Ni1 Pd1 Pt2 Si4 in Pm by PBE → volume per atom 15 Å³ per atom
Pb3Ti2SnO9 in P4mm by HSE06 → calculated electronic band gap 2.9 eV